DFT results

[r2SCAN+rVV10] clean W(110), full inhibitor layer of acetic acid (bound by AcOH → C2H3O2* + ½ H2), supercell area 1.48 nm², surface density 7.4 molecules per nm²: diameter of the widest opening once the most weakly held molecule is removed = 0.9 Å, fraction of the surface covered by the molecules' van der Waals spheres = 0.98, diameter of the widest opening = 0.5 Å, mean height of the molecules' top atoms above the surface = 4.7 Å
[r2SCAN+rVV10] clean Ru(0001), full inhibitor layer of p-toluidine (bound by toluidine → C7H8N* + ½ H2), supercell area 1.57 nm², surface density 1.9 molecules per nm²: diameter of the widest opening once the most weakly held molecule is removed = 6.1 Å, fraction of the surface covered by the molecules' van der Waals spheres = 0.84, diameter of the widest opening = 1.8 Å, mean height of the molecules' top atoms above the surface = 4.1 Å
[r2SCAN+rVV10] bare Mo(110), full inhibitor layer of butanoic acid (bound by nPrCOOH → C4H7O* + O* + ½ H2), 1.54 nm² cell, 3.9 molecules per nm² (remark: the first product reacted further): diameter of the widest opening once the most weakly held molecule is removed = 2.4 Å, fraction of the surface covered by the molecules' van der Waals spheres = 0.97, diameter of the widest opening = 0.7 Å, mean height of the molecules' top atoms above the surface = 5.7 Å
[r2SCAN+rVV10] amorphous Si3N4 with 4.3 NH2 and 4.3 NH per nm², full inhibitor layer of phenol (bound by phenol → C6H5O* + H*, opening a bond of the surface), 1.16 nm² cell, 1.7 molecules per nm² (remark: one patch of a glass that a learned potential made; sensitive to the site; the slab has a lower form): diameter of the widest opening once the most weakly held molecule is removed = 8.1 Å, fraction of the surface covered by the molecules' van der Waals spheres = 0.52, diameter of the widest opening = 4.8 Å, mean height of the molecules' top atoms above the surface = 4.6 Å